r²SCAN+rVV10 run on clean (100) surface of germanium with p(2×2) ordering of buckled dimers, surface Ge atom (bonded to 3 Ge, and to N of the adsorbate; 0.5 Å below the adsorbate-free surface's top heavy atom) beside intact adsorbed trisilylamine, coverage 0.78 per nm² (remark: at best metastable, as a reacted form is lower) finished: d_min(Ge–Ge) = 2.49 Å, largest bond length d(Ge–Ge) = 2.57 Å, distance from surface Ge to the bonded N atom of the adsorbate = 2.21 Å